Simulation summary

According to GGA-PBEsol, RbHO in Cmc21 has a mean atomic volume of 15 Å^3/atom. According to r²SCAN, NbRh in P2/m (under an applied pressure of 3 GPa) has a minimum optical phonon frequency ω_min at the Γ point (imaginary modes negative) of 77.15 cm^-1. At the HISS level, PtNi3 in R-3m (+3% shear strain between [1-100] and [0001]) (remark: doubtful: the cell isn't fully relaxed) shows a calculated energy band gap of 0.0 eV. At the GGA-PBEsol level, Cs2Rb2AuIBr2 in Cmmm (remark: doubtful: two programs disagree under PBEsol) shows a harmonic average of the effective mass of holes over crystal directions of 1.279 m₀. At the HSE06 level, TiMoSi2C4 in P3m1 (remark: without LO-TO splitting) shows a maximum zone-center phonon frequency (no LO-TO splitting) of 794 cm^-1. At the GGA-PBEsol level, Mo2ZrCN2 in P3m1 (lattice parameters set to Hf2ZrCN2 values) shows a mean density of states in a window of roughly ±0.2 eV centred on EF of 0.637 states/eV per atom. At the MACE-MPA-0+D3(BJ) (machine-learned potential) level, Ga2BP3 in Imm2 (remark: without LO-TO splitting) shows a maximum zone-center phonon frequency (no LO-TO splitting) of 527 cm^-1. According to N12, SrZnGa in Imm2 has a mean density of states in a window of roughly ±0.2 eV centred on EF of 0.496 states/eV per atom. At the r²SCAN level, Mg3CdTe4 in P-43m (uniaxially strained by -1% along [111]) shows a minimum optical phonon frequency ω_min at the Γ point (imaginary modes negative) of 45.55 cm^-1, a direction-averaged lattice contribution to the thermal conductivity at 300 K of 7.359 W m⁻¹ K⁻¹, a basal-plane (⊥ c) lattice thermal conductivity at T = 300 K of 7.390 W m⁻¹ K⁻¹, a κL,c(300 K) of 7.297 W m⁻¹ K⁻¹ and a direction-averaged lattice contribution to the thermal conductivity at 300 K with every element isotopically pure of 7.575 W m⁻¹ K⁻¹. According to WC, Sr2MnCdO2Se2 in Cm (on the lattice of Sr2MnZnO2Se2) has a net magnetic moment μ of 0.0 Bohr magnetons per atom. According to r²SCAN, copper(I) tetracyanoborate in P-43m (+2.4% (111) biaxial strain) has a mean atomic volume of 16 Å^3/atom. According to rVV10, CrIrSe in Cmcm (lattice parameters set to CrIrTe values) has a mean density of states in a window of roughly ±0.2 eV centred on EF of 0.465 states/eV per atom. At the r²SCAN level, BeCN2 in I-4m2 (uniaxially strained by +1% along [001]) shows a mean lateral strain ε_lat of -0.350 %. At the GGA-PBEsol level, BaIn2O4 in I41/amd (remark: without LO-TO splitting) shows a maximum zone-center phonon frequency (no LO-TO splitting) of 579 cm^-1. According to HSE06, MoW3N2 in Pmm2 has a calculated energy band gap of 0.0 eV. At the GGA-PBEsol level, LuSeF in Cmcm shows a calculated energy band gap of 2.4 eV.